## monoclinic zirconia (P2<sub>1</sub>/c), Ir-for-Zr substitution, charge state +3, total spin 2, approximate point group C1
HSE06 results
total net spin on iridium atoms: 1.62 electrons
total net spin on oxygen atoms: 2.40 electrons
total net spin on zirconium atoms: -0.02 electrons

## rutile (titanium dioxide), Ir-for-Ti substitution, charge +2, spin 3/2, about D2h symmetry
DD-PBE0 on HSE06 geometries results
total net spin on iridium atoms: 1.51 electrons
total net spin on oxygen atoms: 1.47 electrons
total net spin on titanium atoms: 0.02 electrons